DFT results

When the reaction O-H* + ZrCp(NMe2)3 → O-Zr(NMe2)3* + CpH (first ligand exchange) on α-cristobalite SiO2(101) with 4.9 single silanols per nm² (1.63 nm² cell) is calculated with rev-vdW-DF2//r2SCAN+rVV10 (remark: r2SCAN+rVV10 missed its lab check on barriers; a barrierless path may exist; a higher saddle may lie on the way), the barrier height ΔE‡ referenced to the adsorbed reactant state is 0.80 eV and the transition-state energy relative to the separated reactants is -0.19 eV.
When a Ga atom (bonded to 5 O; 2.79 Å from the defect) at interstitial H (charge -1; as a hydroxyl; nearest metals Ga at 2.5 Å, Ga at 2.5 Å, Ga at 2.8 Å, In at 2.8 Å and In at 3.0 Å) in amorphous In-Ga-Zn oxide (In:Ga:Zn = 1:2:1) is calculated with r2SCAN (remark: such values missed their lab check; a learned potential made the glass; it may ionize in a larger cell; metals trap two of the electrons, and in HSE06 such forms are almost never as stable as charge +1; includes a lasting rearrangement of the glass; the sign means little, as η is near 1), the gallium-71 quadrupolar coupling C_Q is -36.7 MHz and the EFG asymmetry parameter η is 0.99.
We ran HSE06 on r2SCAN geometries on the recoil ejection of Cl from the surface of chlorine-modified germanium (100) (starting surface: clean, p(2×2) asymmetric dimers, amount added: 3.1 atoms/nm²) (outermost Cl atom with 1 Cl-Ge bond to the surface, recoil along the outward surface normal, 1.28 nm² cell, 0 K) (remark: the same calculation in r2SCAN missed its lab check on differences between elements' cohesive energies) and found that its unrelaxed removal energy of neutral Cl (all atoms fixed) is 3.58 eV.
We ran TASK on Al vacancy near the amorphous Al2O3/amorphous InGaZnO4 interface (1.8 angstroms inside the Al2O3 (amorphous) from interface 1) (remark: one site in one model; one charge is only metastable; the glass itself may hold the carrier; includes a wider rearrangement of the stack; the same calculation in HSE06 missed its lab check) and found that its trap energy ET − EV for the -1/-3 transition, with respect to the a-InGaZnO4 valence band is 0.16 eV and its trap energy ET − EV for the -2/-3 transition, with respect to the a-InGaZnO4 valence band is -0.02 eV.
We ran PBEsol on the band of the O-H stretch of OH bonded to two Zr (one mode per cell) at the reacting site after the step O-H* + MoO2Cl2 → O-MoO2Cl* + HCl on hydroxylated monoclinic ZrO2(001), with 7.5 bridging OH per nm² (1.1 nm² cell) (remark: not checked against measurements; the product may have lower forms) and found that its surface-normal component of the infrared intensity per cell is 32 km/mol.
We ran LAK on r2SCAN geometries on a Zn atom (with a share of the trapped electrons; neighbours O at 2.02 and 2.14 Å; H at 1.75 Å; nearest metal Ga at 2.42 Å; 1.16 Å from the defect) at an O vacancy with one H 2.3 Å away (charge -1; as H on metal; the missing O was bonded to 2 Ga and 1 Zn; the metals nearest to the vacant site are Zn at 1.2 Å, Ga at 1.7 Å, Ga at 2.5 Å, Ga at 3.0 Å and Ga at 3.1 Å) in amorphous Ga-Zn oxide (Ga:Zn = 2:1) (remark: such values missed their lab check; a learned potential made the glass; metals trap two of the electrons) and found that its ⁶⁷Zn NQCC (C_Q) is 20.1 MHz and its EFG asymmetry parameter η is 0.88.
We ran LAK on r2SCAN geometries on an O atom (bonded to 1 In and 2 Ga; 3.31 Å from the defect) at an O vacancy holding two H (charge 0; as two H on metals; the missing O was bonded to 1 In and 2 Ga; nearest metals Ga at 1.9 Å, Ga at 2.0 Å, In at 2.5 Å, In at 3.1 Å and In at 3.3 Å) in amorphous InGaO_x (In/Ga = 2/1) (remark: such values missed their lab check; a learned potential made the glass) and found that its oxygen-17 quadrupolar coupling C_Q is 5.17 MHz.
When the N_O–Ga_In pair in bixbyite In2O3 (charge +3, spin 1, on the In site with 6 O at a mean 2.19 Å, about C1 symmetry, nucleus: O with 1 N at 1.25 Å and 2 In at 2.44 to 2.48 Å, 1.25 Å from the atom with the most spin) is calculated with PBEsol on HSE06 geometries (remark: the ground state is unsure), the ¹⁷O isotropic hyperfine coupling constant is -10.7 MHz, the ¹⁷O anisotropic HFCC A_aniso (A∥ = A_iso + 2A_aniso) is 26.2 MHz, the oxygen-17 quadrupole coupling constant (QCC) is -6.52 MHz and the Voronoi spin population of the atom is 0.601 electrons.
When a pair of substitutional molybdenum (replacing ruthenium) and interstitial hydrogen atoms in Ru (P63/mmc) (4.51 Å pair in a 96-site cell, 1 host atom common to both first shells, H–Ru coordination number 6) is calculated with PBEsol on rescaled r2SCAN geometries (remark: not checked against measurements), the E_bind (> 0 attractive, < 0 repulsive) is 0.008 eV.
When magnesium in place of an iridium atom in amorphous Ir45Ta55 (averaged over sites) is calculated with PBEsol on r2SCAN geometries (remark: not checked against measurements; a learned potential made the glass; only 2 sites gave a value; sites were chosen for an easy hop of the host's atom), the binding energy to a neighboring Ir vacancy (positive = attractive) is -0.30 eV.
We ran HSE06 on the La_Zr–C_O pair in Hf1 O4 Zr1 (Pc) (polar orthorhombic phase, Hf and Zr in alternate (001) planes, charge 0, spin 1/2, on the O site with 1 Hf and 2 Zr at a mean 2.11 Å, about C1 symmetry, nucleus: Hf with 6 O at 1.99 to 2.28 Å and 1 C at 2.16 Å, 2.16 Å from the atom with the most spin) (remark: the isotropic part lacks core polarization) and found that its hafnium-177 hyperfine interaction tensor eigenvalue closest to zero is -11.6 MHz, its ¹⁷⁷Hf A-tensor eigenvalue of intermediate magnitude is -12.9 MHz and its ¹⁷⁷Hf HFC principal value Aii (greatest in magnitude) is -13.7 MHz.
When the reaction PH3(g) → PH2* + H* (dissociative adsorption; PH2 goes to the Ga adatom and H to the N rest atom) at an adatom and the nearest rest atom (bare Ga and bare N) on clean GaN(000-1) 2x2, Ga adatom model (A = 1.05 nm² per surface cell) is calculated with r2SCAN+rVV10 (remark: this method missed its lab check on barriers; no saddle was found), the activation barrier from the start of the path is 0.00 eV.
When the aqueous oxidation of the Si-Ge bond of SiH2-Ge on an edge of a ten-atom cage cut from silicon and capped with H, as on a (100) face, with Si elsewhere (a cluster model of SiGe) by H2O2 (3 further explicit waters, etchant at 1 mol/L, multistep oxidation) is calculated with ωB97M-V/SMD//B3LYP-D4 (remark: this method missed its lab check; ωB97M-V's barriers for Ge and SiGe are far above those from measured etch rates), the electronic part (gas phase) of the Gibbs activation barrier at 25 °C is 43.7 kJ mol⁻¹, the continuum solvation contribution to the Gibbs energy of activation at 25 °C is 22.0 kJ mol⁻¹, the zero-point energy contribution to the Gibbs free energy of activation at 25 °C is -6.3 kJ mol⁻¹, the ΔH‡_thermal (25 °C, excl. ZPE) is -2.4 kJ mol⁻¹ and the entropic contribution (−TΔS‡) to the Gibbs free energy of activation at 25 °C is 59.5 kJ mol⁻¹.
When the reaction of RuF5 with CH3CH2OH to form Ru(CH3CH2O)F4 and HF in the gas phase is calculated with PBE0-D3(BJ)//ωB97X-D3(BJ) (remark: the same calculation in ωB97M-V missed its lab check on transition metals' reaction enthalpies), the heat of reaction ΔH at 298 K is -78.4 kJ mol⁻¹.
When interstitial O paired with interstitial S in Al2 Cu1 (I4/mcm) (θ phase, 96-atom host supercell) is calculated with r2SCAN, the O–S interatomic distance (most energetically favourable geometry identified) is 2.84 angstrom.
When B1-phase AlN with Ga occupying 12.5% and Y occupying 12.5% of cation sites (stress-free, Al36Ga6Y6N48 SQS supercell, one configuration) is calculated with HSE06 on r2SCAN+rVV10 geometries (remark: this method missed its lab check), the calculated VBM–CBM gap (counting any defect levels) is 3.90 eV.